DFT results

According to MACE-MPA-0 (machine-learned potential), ScCoCuIn (F-43m) (remark: without LO-TO splitting) has a highest phonon wavenumber at q = 0 (without LO–TO splitting) of 203 cm^-1.